DFT results

When CdSiP2 (I-42d) (-1.5% isotropic strain within the (001) plane) is calculated with rMGGAC, the calculated bandgap energy is 2.1 eV. In experiments on unstrained CdSiP2 (I-42d), the band gap is 2.2 eV.